[PW91] PbSiGeSn [Pmm2] (remark: doubtful: it includes the strain energy of another functional's geometry): formation energy referenced to the Pmm2 phases of Si2GeSn and Pb2GeSn = 86.73 meV per atom